Computed values

Task: estimate the ωB97M-V//ωB97X-D3(BJ) result for the gas-phase dissociation YMe3⁺ → YMe2⁺ + CH3 (remark: not checked against measurements).
Answer: reaction energy for dissociation at 0 K 0.73 eV

Task: estimate the ωB97M-V//ωB97X-D3(BJ) result for the gas-phase dissociation SiBr(OMe)⁺ → SiBr⁺ + OCH3 (remark: not checked against measurements).
Answer: reaction energy for dissociation at 0 K 2.88 eV

Q: What does ωB97M-V//ωB97X-D3(BJ) give for the gas-phase dissociation TiCl3(OEt)⁻ → TiCl3⁻ + OEt (remark: not checked against measurements; a structure keeps a stray imaginary mode)?
A: The reaction energy for dissociation at 0 K is 4.05 eV.

Q: What does ωB97M-V//ωB97X-D3(BJ) give for WClBr3⁺ → WClBr2⁺ + Br (gas phase) (remark: not checked against measurements; a ground state's spin is unsure)?
A: The reaction energy for dissociation at 0 K is 3.23 eV.

Q: What does ωB97M-V//ωB97X-D3(BJ) give for ReO(OH)⁺ → Re(OH)⁺ + O (gas phase) (remark: not checked against measurements)?
A: The reaction energy for dissociation at 0 K is 5.92 eV.

Task: estimate the ωB97M-V//ωB97X-D3(BJ) result for the gas-phase dissociation HfCp2Br⁺ → HfCpBr + Cp⁺ (remark: not checked against measurements; a ground state's spin is unsure; spin-contaminated).
Answer: reaction energy for dissociation at 0 K 6.98 eV

Q: What does ωB97M-V//ωB97X-D3(BJ) give for the gas-phase dissociation CoCl(NH2)⁺ → CoCl + NH2⁺ (remark: not checked against measurements; unsure, as CCSD(T) disagrees; a ground state's spin is unsure)?
A: The reaction energy for dissociation at 0 K is 5.12 eV.

Task: estimate the ωB97M-V//ωB97X-D3(BJ) result for the gas-phase dissociation InMe(SiH3)⁻ → In(SiH3) + CH3⁻ (remark: not checked against measurements).
Answer: reaction energy for dissociation at 0 K 2.86 eV

Task: estimate the ωB97M-V//ωB97X-D3(BJ) result for the gas-phase dissociation IrCp(CO)(CNMe)⁺ → IrCp(CO) + CNMe⁺ (CNMe: methyl isocyanide) (remark: not checked against measurements; a ground state's spin is unsure).
Answer: reaction energy for dissociation at 0 K 7.84 eV

Q: What does ωB97M-V//ωB97X-D3(BJ) give for the gas-phase dissociation SiMe(vinyl)⁺ → SiMe + C2H3⁺ (remark: not checked against measurements)?
A: The reaction energy for dissociation at 0 K is 4.43 eV.

Task: estimate the ωB97M-V//ωB97X-D3(BJ) result for the InHI⁻ + I dissociation channel of isolated InHI2⁻ (remark: not checked against measurements).
Answer: reaction energy for dissociation at 0 K 2.27 eV

Task: estimate the ωB97M-V//ωB97X-D3(BJ) result for the OsOF⁻ + O dissociation channel of isolated OsO2F⁻ (remark: not checked against measurements).
Answer: reaction energy for dissociation at 0 K 5.81 eV

Q: What does ωB97M-V//ωB97X-D3(BJ) give for the gas-phase dissociation MoO(Me-amd)⁻ → MoO⁻ + Me-amd (Me-amd: N,N'-dimethylacetamidinato) (remark: not checked against measurements; a ground state's spin is unsure)?
A: The reaction energy for dissociation at 0 K is 3.75 eV.

Task: estimate the ωB97M-V//ωB97X-D3(BJ) result for the breakup of the free negative ion SiH2ClI⁻ into SiHClI and H⁻ fragments (remark: not checked against measurements).
Answer: reaction energy for dissociation at 0 K 3.79 eV

Q: What does ωB97M-V//ωB97X-D3(BJ) give for the gas-phase dissociation InMe2Cl⁻ → InMe2⁻ + Cl (remark: not checked against measurements)?
A: The reaction energy for dissociation at 0 K is 3.95 eV.

Task: estimate the ωB97M-V//ωB97X-D3(BJ) result for the breakup of the free negative ion Sb(CF3)Cl2⁻ into Sb(CF3)Cl and Cl⁻ fragments (remark: not checked against measurements).
Answer: reaction energy for dissociation at 0 K 1.75 eV

Q: What does ωB97M-V//ωB97X-D3(BJ) give for the gas-phase dissociation MnMe(CO)2⁺ → MnMe(CO)⁺ + CO (remark: not checked against measurements)?
A: The reaction energy for dissociation at 0 K is 0.63 eV.

Q: What does ωB97M-V//ωB97X-D3(BJ) give for the breakup of the free negative ion TiF2⁻ into TiF and F⁻ fragments (remark: not checked against measurements)?
A: The reaction energy for dissociation at 0 K is 4.13 eV.

Q: What does ωB97M-V//ωB97X-D3(BJ) give for the SiHBr⁻ + O dissociation channel of isolated Si(O)HBr⁻ (remark: not checked against measurements)?
A: The reaction energy for dissociation at 0 K is 6.06 eV.

Q: What does ωB97M-V//ωB97X-D3(BJ) give for SiF3⁺ formation via neutral loss of OH from SiF3(OH)⁺ in the gas phase (remark: not checked against measurements)?
A: The reaction energy for dissociation at 0 K is 2.22 eV.

Task: estimate the ωB97M-V//ωB97X-D3(BJ) result for CHFClI⁻(g, loosely bound complex) → CFClI⁻(g) + H(g) (remark: not checked against measurements).
Answer: reaction energy for dissociation at 0 K 3.09 eV

Q: What does ωB97M-V//ωB97X-D3(BJ) give for the gas-phase dissociation Hf(NMe2)3(OEt)⁺ → Hf(NMe2)3 + OEt⁺ (rearranged) (remark: not checked against measurements)?
A: The reaction energy for dissociation at 0 K is 4.58 eV.

Q: What does ωB97M-V//ωB97X-D3(BJ) give for the gas-phase dissociation In(MeCp)Me⁻ (rearranged) → In(MeCp)⁻ + CH3 (remark: not checked against measurements)?
A: The reaction energy for dissociation at 0 K is 2.27 eV.

Task: estimate the ωB97M-V//ωB97X-D3(BJ) result for the gas-phase dissociation RhCp(CO)(PF3)⁺ → RhCp(PF3) + CO⁺ (remark: not checked against measurements; a ground state's spin is unsure).
Answer: reaction energy for dissociation at 0 K 9.09 eV

Task: estimate the ωB97M-V//ωB97X-D3(BJ) result for the MoH⁻ + O dissociation channel of isolated Mo(O)H⁻ (remark: not checked against measurements; a ground state's spin is unsure).
Answer: reaction energy for dissociation at 0 K 6.46 eV

Task: estimate the ωB97M-V//ωB97X-D3(BJ) result for the gas-phase dissociation TiCl3(acac)⁺ → TiCl3 + acac⁺ (rearranged) (acac: acetylacetonato) (remark: not checked against measurements).
Answer: reaction energy for dissociation at 0 K 2.84 eV

Q: What does ωB97M-V//ωB97X-D3(BJ) give for the gas-phase dissociation ZnCl2(OH2)⁻ (in loosely held pieces) → ZnCl(OH2)⁻ (as loosely held pieces) + Cl (remark: not checked against measurements)?
A: The reaction energy for dissociation at 0 K is 3.37 eV.

Q: What does ωB97M-V//ωB97X-D3(BJ) give for the gas-phase dissociation AuCl(CNMe)⁺ → Au(CNMe) + Cl⁺ (CNMe: methyl isocyanide) (remark: not checked against measurements)?
A: The reaction energy for dissociation at 0 K is 8.52 eV.

Q: What does ωB97M-V//ωB97X-D3(BJ) give for the gas-phase dissociation TaCl4(StBu)⁺ → TaCl3(StBu) + Cl⁺ (remark: not checked against measurements)?
A: The reaction energy for dissociation at 0 K is 7.86 eV.

Task: estimate the ωB97M-V//ωB97X-D3(BJ) result for the gas-phase dissociation IrMeF3⁺ → IrMeF2⁺ + F (remark: not checked against measurements).
Answer: reaction energy for dissociation at 0 K 2.95 eV

Task: estimate the ωB97M-V//ωB97X-D3(BJ) result for the ZrH2⁻ + F dissociation channel of isolated ZrH2F⁻ (remark: not checked against measurements; a ground state's spin is unsure).
Answer: reaction energy for dissociation at 0 K 6.98 eV

Q: What does ωB97M-V//ωB97X-D3(BJ) give for the gas-phase dissociation BCl(NMe2)2⁺ → BCl(NMe2) + NMe2⁺ (remark: not checked against measurements; a ground state's spin is unsure; the ion is taken intact, though it has a lower isomer)?
A: The reaction energy for dissociation at 0 K is 5.68 eV.